HSE06-D3(BJ)//r2SCAN+rVV10 run on α-cristobalite SiO2(101) with a single-silanol surface concentration of 4.9 × 10¹⁴ cm⁻², reaction O-SiH2(NEt2)* + NH3 → O-SiH(NH2)(NEt2)* + H2 (co-reactant's ligand exchange; following O-H* + SiH2(NEt2)2 → O-SiH2(NEt2)* + HNEt2; the grafted Si is bonded to one O of the surface), periodic cell with a 1.63 nm² cross section finished: post-reaction slab LUMO (vs. vacuum, any volatile product removed) = -0.89 eV